LiCeNi2P2 (space group P-3m1) by phonons alone in PBEsol, at 300 K -> electron MFP at 300 K 3.6 nm
Li₃MgZn₂Sb₃ (space group Imm2) by hybrid DFT (HSE06) -> calculated bandgap energy 1.5 eV
Na₄H(OH)₃ (space group Cm) by DFT (r2SCAN) -> shear modulus G 18.8 GPa, Young's modulus E 47.3 GPa
HgPo (space group Fm-3m) by r2SCAN+rVV10 -> crystal density 11.41 g/cm^3, energy relative to competing phases 56 meV per atom, cohesive energy 1.58 eV/atom, total density of states (TDOS) at E_F 0.60 per eV per atom; vs experiment: density 11.1 g/cm³ (halite type)
I-Cu2WS4 (space group I-42m) by HSE06 with spin-orbit coupling -> offset of the lowest direct bandgap above the fundamental bandgap (HSE06 hybrid functional with spin–orbit interaction) 0.35 eV, SOC-induced band gap narrowing (HSE06) 0.03 eV
Rh₄ZnB₃ (space group Pmmm) by DFT (r2SCAN) -> atomic volume 11 Å^3/atom
Ta₂RuPd₂ (space group Immm) by DFT (PBE) -> degree of current spin polarization (negative when minority-spin dominated) 0.0 %
Li4HfTiN4 (space group P2/m) by DFT (r2SCAN) -> magnetization M 0.0 μB per atom
Rb2NaAs (space group P63/mmc) by hybrid DFT (HSE06) -> calculated bandgap energy 0.7 eV
In₃SnPSe₃ (space group P3m1) by rev-vdW-DF2 -> crystal density 5.17 g/cm^3, energy relative to competing phases 47 meV per atom
CO2 (space group Pa-3) by hybrid DFT (HSE06) -> calculated minimum vertical gap between the valence and conduction bands 8.63 eV
CsRb₃AuSb (space group Cmcm) by DFT (r2SCAN) -> formation energy per atom -0.4 eV/atom
Sr₂Pd₆B (space group Fm3̄m) by r2SCAN, for the best-conducting or the mean polarisation (remark: above a zero of ε1 at 0.73 eV that is too damped to count) -> energy of the lowest-lying plasmon mode for the most conducting or the mean polarization 11.75 eV
Pb₂CdF₆ (space group Immm) by hybrid DFT (HSE06) -> calculated bandgap energy 5.2 eV
paratellurite (tellurium dioxide) by hybrid DFT (HSE06) -> calculated bandgap energy 4.1 eV; vs experiment: optical gap 3.5 eV
K34Cd5SiO24 (space group P31m) by hybrid DFT (HSE06) -> calculated bandgap energy 2.9 eV